Calculated properties

3C-SiC (#216), Y(Si) center, charge +1, 2 unpaired electrons, no free-carrier scattering | r2SCAN + T-matrix and Boltzmann transport (remark: this method missed its lab check on dopants that give free carriers; the defect's scattering is probably a little low; leaves out scattering by the defect's spin or reorientation; may not be converged in the phonon mesh) | defect density required to reduce the lattice thermal conductivity by 10% at 300 K: 1.7e+18 cm^-3 | defect density required to reduce the lattice thermal conductivity by 50% at 300 K: 3.8e+19 cm^-3
monoclinic HfO₂ (#14), Feᵢ center, charge +2, 2 unpaired electrons, no free-carrier scattering, averaged over directions | r2SCAN + T-matrix and Boltzmann transport (remark: this method missed its lab check on dopants that give free carriers; the defect's scattering is probably a little low; leaves out scattering by the defect's spin or reorientation; the host's anharmonic force constants fit less well than usual) | defect density required to reduce the lattice thermal conductivity by 10% at 300 K: 5.6e+19 cm^-3 | defect density required to reduce the lattice thermal conductivity by 50% at 300 K: 8.6e+20 cm^-3